formula	space group	case	method	result
SrMg2AuGa	I4mm	-	HSEsol	electronic density of states near the Fermi level (within about 0.2 eV) 0.557 states/eV per atom
IrRhCoAl3	P4mm	-	r2SCAN	electronic density of states near the Fermi level (within about 0.2 eV) 0.208 states/eV per atom; DOS spin polarization near EF 42.10 %; largest on-site spin moment 0.692 Bohr magnetons
Sc2SbSe(100)	Pnma	16.9 Å slab	r2SCAN+rVV10	electronic density of states near the Fermi level (within about 0.2 eV) 0.499 states/eV per atom
Hf2CuGe(001)	P2_1/m	14.0 Å slab	PBEsol	electronic density of states near the Fermi level (within about 0.2 eV) 0.804 states/eV per atom
SrIrZn2(11-20)	R-3m	4.3 Å slab	PBEsol	electronic density of states near the Fermi level (within about 0.2 eV) 0.428 states/eV per atom
NbRu3Co2Al4(110)	P4mm	8.5 Å slab	HISS	electronic density of states near the Fermi level (within about 0.2 eV) 0.317 states/eV per atom
Au8Cu	I4/mmm	(001) surface, 7.9 Å film	BEEF-vdW	electronic density of states near the Fermi level (within about 0.2 eV) 0.316 states/eV per atom
Zr5NbC5	C2/m	(100) surface, 9.8 Å film	r2SCAN+SOC	electronic density of states near the Fermi level (within about 0.2 eV) 0.396 states/eV per atom
Ta3Ga2N	P4132	(001) surface, 5.2 Å film	PBEsol	electronic density of states near the Fermi level (within about 0.2 eV) 0.727 states/eV per atom
YRuSi	P4/nmm	-	r2SCAN+SOC	electronic density of states near the Fermi level (within about 0.2 eV) 0.592 states/eV per atom
Sc2FeSi2(010)	C2/m	5.9 Å slab	HISS	electronic density of states near the Fermi level (within about 0.2 eV) 0.276 states/eV per atom; DOS spin polarization near EF -7.60 %; largest on-site spin moment 2.888 Bohr magnetons
WAg(110)	Cmme	10.3 Å slab	HSE06	electronic density of states near the Fermi level (within about 0.2 eV) 0.423 states/eV per atom